DFT results

With r2SCAN meta-GGA, we obtain for Ti5Zn2Ga5 (C2/m) a mean interband ε2 from 800 to 2500 nm of 35.
Calculations on Hf6PtIn2 (P-62m) with r2SCAN meta-GGA yield a mean interband ε2 from 800 to 2500 nm of 25.
With r2SCAN meta-GGA, we obtain for BaRu2B2 (I4/mmm) a mean interband ε2 from 800 to 2500 nm of 11.
With r2SCAN meta-GGA, we obtain for FeCo2 (P-3m1) a mean interband ε2 from 800 to 2500 nm of 13.
Calculations on Y6Ge2TeSe3 (C2/m) with r2SCAN+rVV10 yield a mean interband ε2 from 800 to 2500 nm of 7.3.
With r2SCAN meta-GGA, we obtain for Sc2AsP (P63/mmc) a mean interband ε2 from 800 to 2500 nm of 9.1.
Calculations on HfTaMo (Amm2) with r2SCAN meta-GGA yield a mean interband ε2 from 800 to 2500 nm of 50.
Calculations on Sc2CoCu2 (I4/mmm) with r2SCAN meta-GGA yield a mean interband ε2 from 800 to 2500 nm of 25.
With r2SCAN meta-GGA, we obtain for Mg2AgAu3 (C2/m) a mean interband ε2 from 800 to 2500 nm of 45.
Calculations on MgTiNi2Sn2 (R3m) with r2SCAN meta-GGA yield a mean interband ε2 from 800 to 2500 nm of 23.
Calculations on Sn3PSe2 (I4/mmm) with r2SCAN+rVV10 yield a mean interband ε2 from 800 to 2500 nm of 26.
Calculations on SrCo4Al8 (I4/mmm) with r2SCAN meta-GGA yield a mean interband ε2 from 800 to 2500 nm of 37.